Task: estimate the r2SCAN result for Mn2GaO6 (space group Pnma).
Answer: ρ 5.01 g/cm³, energy relative to competing phases 144 meV/atom, E_coh 4.70 eV/atom and DOS(E_F) 0.43 per eV per atom

Task: estimate the r²SCAN+rVV10 result for InGa3Se5 (space group P1).
Answer: ρ 4.98 g/cm³, energy relative to competing phases 36 meV/atom and E_coh 3.46 eV/atom

Task: estimate the r2SCAN result for MgLiOF (space group P6̄m2, no. 187).
Answer: ρ 2.65 g/cm³, energy relative to competing phases 106 meV/atom and E_coh 4.72 eV/atom

Task: estimate the r²SCAN+rVV10 result for CsYTe4 (space group I4/mcm).
Answer: ρ 5.48 g/cm³, energy relative to competing phases -11 meV/atom and E_coh 3.64 eV/atom

Task: estimate the r2SCAN result for Sn₅Cu₃Ir₂Zr₄Sc (space group C2, no. 5).
Answer: ρ 8.50 g/cm³, energy relative to competing phases -50 meV/atom and E_coh 5.28 eV/atom

Q: What does r²SCAN+rVV10 give for BeHfTe (space group Cmcm)?
A: The ρ is 8.72 g/cm³, the E_coh is 5.02 eV/atom and the DOS(E_F) is 0.211 per eV per atom.

Q: What does r2SCAN give for cadmium chromium selenide spinel?
A: The ρ is 5.60 g/cm³, the energy relative to competing phases is -25 meV/atom and the E_coh is 3.43 eV/atom.
In the lab, it shows a density of 5.702 g/cm³ (spinel, X-ray density).

Task: estimate the r2SCAN result for Lu2YSiC (space group Cmcm).
Answer: ρ 7.73 g/cm³, energy relative to competing phases 56 meV/atom, E_coh 5.61 eV/atom and DOS(E_F) 0.36 per eV per atom

Q: What does r²SCAN+rVV10 give for ReCd₃₁Te₂₄Se₈ (space group Cmm2, no. 35)?
A: The ρ is 5.82 g/cm³, the energy relative to competing phases is 67 meV/atom and the E_coh is 2.54 eV/atom.

Q: What does r2SCAN give for Ni₂Si (dinickel silicide) (space group P3̄m1, no. 164)?
A: The ρ is 7.45 g/cm³, the energy relative to competing phases is 131 meV/atom, the E_coh is 5.06 eV/atom and the DOS(E_F) is 0.50 per eV per atom.
Experiment gives Ni2Si (orthorhombic, Pnma) a density of 7.4 g/cm³ (298 K).

Task: estimate the r2SCAN result for Mg2TiB4F (space group R-3m).
Answer: ρ 3.35 g/cm³, E_coh 5.22 eV/atom and DOS(E_F) 0.29 per eV per atom

Q: What does r2SCAN give for Hf₆Li₂NaB₁₄ (space group R3̄m, no. 166)?
A: The ρ is 8.19 g/cm³, the E_coh is 6.48 eV/atom and the DOS(E_F) is 0.078 per eV per atom.

Q: What does r2SCAN give for Hf₈W₈C₁₆H (space group P6̄m2, no. 187) (treated as non-magnetic)?
A: The ρ is 14.26 g/cm³, the E_coh is 7.77 eV/atom and the DOS(E_F) is 0.124 per eV per atom.

Task: estimate the r2SCAN result for BiGaO3 (space group I4/m).
Answer: ρ 7.70 g/cm³, energy relative to competing phases 35 meV/atom and E_coh 4.39 eV/atom

Q: What does r²SCAN+rVV10 give for MoW₃Sn₄Ti₆O₃₂ (space group P1, no. 1)?
A: The ρ is 6.17 g/cm³, the energy relative to competing phases is 40 meV/atom and the E_coh is 6.18 eV/atom.

Task: estimate the r2SCAN result for W₄Ti₃C₇ (space group R3̄m, no. 166).
Answer: ρ 11.22 g/cm³, energy relative to competing phases -4 meV/atom, E_coh 7.64 eV/atom and DOS(E_F) 0.09 per eV per atom